Calculated properties

HfNH(110) [F-43m], 5.2 Å film
functional: PET-OMAD-S+D3(BJ) (machine-learned potential)
surface energy: 2.3 J/m2

ZnTa2O6(100) [P42/mnm], 7.1 Å film
functional: hybrid DFT (HSE06)
surface energy: 1.0 J/m2

Ga2Te5(101) [I4/m], 5.1 Å film
functional: N12-SX
remark: doubtful: it includes the strain energy of another functional's geometry
surface energy: 0.1 J/m2

AlBAs2(100) [P-4m2], 12.8 Å film
functional: PET-OMat-S (machine-learned potential)
surface energy: 0.7 J/m2

BaAuGa2(11-20) [R-3m], 6.6 Å film
functional: DFT-PBEsol
surface energy: 0.7 J/m2

FeNi5(010) [Cmmm], 10.4 Å film
functional: MACE-MPA-0 (machine-learned potential)
surface energy: 2.4 J/m2

Sc3Pd2 [P4/mbm], (100) surface, 10.9 Å film
functional: r²SCAN+rVV10
remark: doubtful: it includes the strain energy of another functional's geometry
surface energy: 1.7 J/m2

Au8Al(100) [C2/m], 8.8 Å film
functional: DFT-PBEsol
surface energy: 1.2 J/m2

Ga3NAsSb [Imm2], (010) surface, 3.9 Å film
functional: DFT (LDA)
remark: doubtful: it includes the strain energy of another functional's geometry
surface energy: 0.5 J/m2

monoclinic InNbO4(001), 5.1 Å film
functional: DFT-PBEsol
surface energy: 1.1 J/m2

Tl2ZnF4(100) [I4/mmm], 4.1 Å film
functional: PET-MAD-S 1.6 (machine-learned potential)
surface energy: 0.3 J/m2

CaCoNiSi2(100) [I-4m2], 7.7 Å film
functional: PET-OMat-S (machine-learned potential)
surface energy: 1.4 J/m2

K2CaSn2S4(100) [C2/m], 19.5 Å film
functional: WC
remark: doubtful: it includes the strain energy of another functional's geometry
surface energy: 0.3 J/m2

IrB3(11-20) [P63/mmc], 5.8 Å film
functional: hybrid DFT (HSE06)
remark: doubtful: it includes the strain energy of another functional's geometry
surface energy: 2.0 J/m2

FeCo4Pt(10-10) [P6/mmm], 13.8 Å film
functional: DFT-PBEsol
surface energy: 2.6 J/m2

NiAu2(110) [I4/mmm], 6.0 Å film
functional: DFT (r2SCAN)
remark: doubtful: it includes the strain energy of another functional's geometry
surface energy: 1.4 J/m2

ScSbSe [P4/nmm], (110) surface, 10.7 Å film
functional: DFT-PBEsol
surface energy: 0.5 J/m2

Ti3VAl2N2 [P3m1], (11-20) surface, 4.4 Å film
functional: DFT (LDA)
remark: doubtful: it includes the strain energy of another functional's geometry
surface energy: 2.5 J/m2

IrNiSi [F-43m], (110) surface, 3.8 Å film
functional: PET-OMat-S (machine-learned potential)
surface energy: 2.0 J/m2

CaAg2S2(11-20) [P-3m1], 4.1 Å film
functional: DFT (r2SCAN)
surface energy: 0.6 J/m2

β-B2O3(010) [Cmc21], 9.2 Å film
functional: DFT (LDA)
remark: doubtful: it includes the strain energy of another functional's geometry
surface energy: 0.9 J/m2
experimental value: B2O3 (phase not stated): mean surface energy = 0.096 J/m² (solid)

In2Al2AsSb3(11-20) [P3m1], 8.8 Å film
functional: DFT (r2SCAN)
surface energy: 0.5 J/m2

YZn2Ge2(001) [Cmcm], 7.9 Å film
functional: PET-OMat-S (machine-learned potential)
surface energy: 0.9 J/m2

Na4GaI5(100) [C2/m], 19.7 Å film
functional: DFT-PBEsol
surface energy: 0.3 J/m2